First-principles data

We ran DD-PBE0 on HSE06 geometries on the (Ca_Ga + Sn_Ga) complex in GaN (q = +1, S = 1/2, approximately C1 symmetry) and found that its net spin on all the Ca atoms is 0.04 electrons, its net spin on all the Ga atoms is -0.02 electrons, its net spin on all the N atoms is 0.98 electrons and its net spin on all the Sn atoms is 0.00 electrons.

We ran DD-PBE0 on HSE06 geometries on the (C_O + W_Hf) complex in monoclinic HfO2 [P2_1/c, no. 14] (charge -2, spin 1, on the O site with 4 Hf at a mean 2.20 Å, about C1 symmetry, nucleus: Hf with 7 O at 2.03 to 2.27 Å, 3.92 Å from the atom with the most spin) (remark: hardly checked against measurements for such a metal; the isotropic part lacks core polarization) and found that its isotropic ¹⁷⁷Hf hyperfine coupling a is 6.73 MHz and its axial ¹⁷⁷Hf hyperfine coupling b (A∥ = a + 2b) is -0.19 MHz.

We ran r²SCAN+rVV10 on O-covered 4H-SiC(11-20) (bare starting surface, 29.8 O nm⁻²) (lateral cell area of 1.07 nm²) (remark: a rebuilt layer, which a real surface needn't reach) and found that its mean Bader charge (added O bonded to 2 Si) is -1.68 e and its mean O-Si bond length (added O bonded to 2 Si) is 1.634 Å.

When the bound vacancy–chlorine pair in Hf [P6_3/mmc, no. 194] (vacancy creation plus Cl insertion beside 5 Hf, HCl dissociating to supply Cl and give off H2) is calculated with r²SCAN (remark: not checked against measurements), the solution energy (without zero-point energy) is 1.62 eV and the solution energy (with zero-point energy) is 1.62 eV.

When a C atom (in a molecule with no bond to the surface; bonded to N and 3 C; one of 2 alike) of intact adsorbed W(NtBu)2(NMe2)2 on hydroxylated α-Al2O3(0001), with 15.3 bridging OH per nm² (coverage 0.73 per nm²) is calculated with r²SCAN ΔSCF on r²SCAN+rVV10 geometries (remark: its lab check passed, but had no case like this), the core-level C 1s binding energy (from the vacuum level of the adsorbate-free surface, calibrated to one measured line) is 290.35 eV.

We ran rev-vdW-DF2 on an ordered monolayer of the carboxylic acid C13H26O2 (R-COOH → RCOO* + H*, R = dodecyl, H* on a surface anion) on bare TiO2(110) in the rutile structure (5.23 molecules/nm², 2 per cell) (remark: this kind of calculation missed its lab check; sensitive to the slab's thickness; such tilts were far too large; not every molecule is bonded to the surface; protons moved, so the layer isn't quite the equation's product) and found that its mean tilt of the tails from the surface normal is 26 degrees.

When Bi_Te in CdTe is calculated with r²SCAN+rVV10 (remark: this charge state isn't settled), the Bader charge of the Bi atom (defect charge +1) is -0.16 e.

When the ligand transfer F* + BBr3 → Br* + BFBr2, which hands Br to a top Al atom (originally bonded to 5 F) on α-AlF3(01-12) at the pentacoordinated surface site (lateral cell area of 1.92 nm²) is calculated with r²SCAN+rVV10 (remark: not checked against measurements), the energy of the most strongly bound state found (relative to the separated reactants) is -1.61 eV.